{"compound": "tetragonal LuTh₂Si₆C₂N₉", "space_group": "P4bm, #100", "method": "r²SCAN", "net moment [μB/atom]": 0.00}
{"compound": "Zr3Nb11N", "space_group": "P4/mmm", "method": "r²SCAN", "net moment [μB/atom]": 0.00}
{"compound": "Zn3Ti4N7", "space_group": "R3", "method": "r²SCAN", "remark": "the magnetic order is undecided", "net moment [μB/atom]": 0.07}
{"compound": "rhombohedral BaW₆Br₁₁Cl₃", "space_group": "R3, #146", "method": "r²SCAN", "net moment [μB/atom]": 0.00}
{"compound": "Ta2Os4ZnSn", "space_group": "P4/mmm", "method": "HSE06", "net moment [μB/atom]": 0.00}
{"compound": "Zr4AsN4Br2", "space_group": "R-3m", "method": "r2SCAN+rVV10", "net moment [μB/atom]": 0.00}
{"compound": "witherite (BaCO3)", "space_group": "Pnma", "method": "r²SCAN", "net moment [μB/atom]": 0.00}
{"compound": "FeNbO4", "space_group": "C2/m", "method": "r2SCAN+U", "net moment [μB/atom]": 0.00}
{"compound": "monoclinic CsB₃Se₅", "space_group": "P2₁/c, #14", "method": "r²SCAN", "net moment [μB/atom]": 0.00}
{"compound": "tetragonal BaSiI", "space_group": "I4̄2m, #121", "method": "r²SCAN", "net moment [μB/atom]": 0.00}
{"compound": "hexagonal Y₃GeSi₅", "space_group": "P6̄2m, #189", "method": "r²SCAN", "net moment [μB/atom]": 0.00}
{"compound": "tetragonal MoZn₂Al", "space_group": "I4/mmm, #139", "method": "PBEsol", "net moment [μB/atom]": 0.00}
{"compound": "tetragonal AuGaTe₂", "space_group": "I4̄2d, #122", "method": "r²SCAN", "net moment [μB/atom]": 0.00}
{"compound": "tetragonal Bi₂InO₆", "space_group": "P4₂/mnm, #136", "method": "r2SCAN+rVV10", "net moment [μB/atom]": 0.00}
{"compound": "TaV2Si6", "space_group": "C222", "method": "revTPSS", "net moment [μB/atom]": 0.00}
{"compound": "hexagonal CsSnAs", "space_group": "P6₃mc, #186", "method": "r²SCAN", "net moment [μB/atom]": 0.00}
{"compound": "orthorhombic AlSbTe", "space_group": "Pnma, #62", "method": "rev-vdW-DF2", "net moment [μB/atom]": 0.00}
{"compound": "monoclinic Au₆Sn₅", "space_group": "C2/c, #15", "method": "r²SCAN", "net moment [μB/atom]": 0.00}
{"compound": "trigonal KIn₄SnTe₆", "space_group": "P3̄m1, #164", "method": "r2SCAN+rVV10", "net moment [μB/atom]": 0.00}
{"compound": "trigonal Cd₃PI₂", "space_group": "P3̄m1, #164", "method": "r2SCAN+rVV10", "net moment [μB/atom]": 0.00}
{"compound": "rhombohedral In₂AsTe", "space_group": "R3̄m, #166", "method": "r2SCAN+rVV10", "net moment [μB/atom]": 0.00}
{"compound": "orthorhombic BHS", "space_group": "Pnnm, #58", "method": "HSE06+D3", "net moment [μB/atom]": 0.00}
{"compound": "MgAl3ON3", "space_group": "Pmn21", "method": "HSE06", "net moment [μB/atom]": 0.00}
{"compound": "tetragonal Li₂PdSi", "space_group": "P4₂/mmc, #131", "method": "r²SCAN", "net moment [μB/atom]": 0.00}
{"compound": "cubic SrLaAlGeO₆", "space_group": "F4̄3m, #216", "method": "r²SCAN", "net moment [μB/atom]": 0.00}
{"compound": "Nb6NiSn", "space_group": "Pm-3", "method": "r²SCAN", "net moment [μB/atom]": 0.27}
{"compound": "monoclinic Sr₂CaGe₂N₂", "space_group": "P2₁/m, #11", "method": "r²SCAN", "net moment [μB/atom]": 0.00}
{"compound": "hexagonal Pt₂Cu", "space_group": "P6₃/mmc, #194", "method": "r²SCAN", "net moment [μB/atom]": 0.00}
{"compound": "tetragonal Na₄AgAu", "space_group": "P4/mcc, #124", "method": "r²SCAN", "net moment [μB/atom]": 0.00}
{"compound": "cubic Ti(SeO₃)₂", "space_group": "Pa3̄, #205", "method": "r2SCAN+rVV10", "net moment [μB/atom]": 0.00}
{"compound": "cubic ZrSBr", "space_group": "F4̄3m, #216", "method": "r²SCAN", "net moment [μB/atom]": 0.00}
{"compound": "cubic W₆OsPt", "space_group": "Pm3̄, #200", "method": "r²SCAN", "net moment [μB/atom]": 0.00}